First-principles data

Formula; Symmetry; System; Theory; Result; expt.
α-Ti; P6_3/mmc; -; GFN1-xTB (tight binding); K0 152 GPa; bulk modulus 105.1 GPa (300 K)
LuHf; P-6m2; at the lattice parameters of HfZr; MACE-MPA-0 (machine-learned potential); min. optical phonon freq. at Γ (imag. as negative) 76.48 cm⁻¹; -
CuSnPF; P4/mmm; -; PET-MAD-S 1.6 (machine-learned potential); min. optical phonon freq. at Γ (imag. as negative) 43.76 cm⁻¹; -
Na3ScF2I4; I4/mmm; -; DFT (PBE); cell volume per atom 45 Å^3/atom; -